DFT results

Crystal; System; Method; Remark; Segregation energy from the film's middle (negative if favorable) [eV per Sr]
m-Hf0.5Zr0.5O2 (-111) slab in vacuum (P21/c, 6 cation layers); Hf and Zr in alternate planes, bare, doped with 1 Sr for Hf and 1 O vacancy per 44 Å² cell, dopants in the outermost cation layer; r2SCAN+rVV10; this method missed its lab check; -2.581